* calcium scandium hydride CaSc₂H₇ (space group I4/mmm, No. 139): r2SCAN density 2.51 g/cm³, energy above competing phases 10 meV/atom, cohesive energy 3.31 eV/atom, states at Fermi level 0.13 per eV per atom
* Al₂GeS (space group I4̄2d, No. 122): r2SCAN density 3.01 g/cm³, energy above competing phases 41 meV/atom, cohesive energy 4.01 eV/atom
* titanium niobium silicide Ti₂NbSi₂ (space group P4/mbm, No. 127): r2SCAN density 5.30 g/cm³, energy above competing phases 21 meV/atom, cohesive energy 5.82 eV/atom, states at Fermi level 0.45 per eV per atom
* Hf-Ta-Os compound Hf₅TaOs₄ (space group P4/mmm, No. 123): r2SCAN density 17.28 g/cm³, cohesive energy 7.82 eV/atom, states at Fermi level 0.43 per eV per atom
* Y-Ga-Sn compound Y₂GaSn (space group P2₁/m, No. 11): r2SCAN density 5.92 g/cm³, energy above competing phases 8 meV/atom, cohesive energy 4.41 eV/atom, states at Fermi level 0.65 per eV per atom
* gallium aluminum antimonide GaAlSb₂ (space group R3m, No. 160): r2SCAN+rVV10 density 4.90 g/cm³, energy above competing phases 3 meV/atom, cohesive energy 3.31 eV/atom
* BaMn2O4 (space group P21/m): r2SCAN+U density 5.29 g/cm³, energy above competing phases 11 meV/atom
* InLiO₆Si₂ clinopyroxene: r2SCAN+rVV10 density 4.08 g/cm³, energy above competing phases -2 meV/atom, cohesive energy 5.80 eV/atom
* scandium sulfide Sc₂S₃ (space group R3̄c, No. 167): r2SCAN density 2.92 g/cm³, energy above competing phases 37 meV/atom, cohesive energy 5.54 eV/atom; vs experiment: Sc2S3 (Fddd): density = 2.897 g/cm³ (directly measured density), cohesive energy = 5.71 eV per atom (heats of formation)
* FeNi4 (space group P4/mmm): r2SCAN density 8.96 g/cm³, energy above competing phases 4 meV/atom, cohesive energy 4.76 eV/atom, states at Fermi level 0.71 per eV per atom; vs experiment: Fe0.2Ni0.8 (alloy, fcc, Fm-3m): density = 8.65 g/cm³ (298 K)
* Ti8O13 (space group C2/m): r2SCAN density 4.32 g/cm³, energy above competing phases 6 meV/atom, cohesive energy 6.75 eV/atom, states at Fermi level 0.26 per eV per atom
* cubic BaO₃Sn (space group Pm3̄m, No. 221): r2SCAN density 7.16 g/cm³, cohesive energy 5.23 eV/atom; vs experiment: density = 7.24 g/cm³ (cubic, 298 K)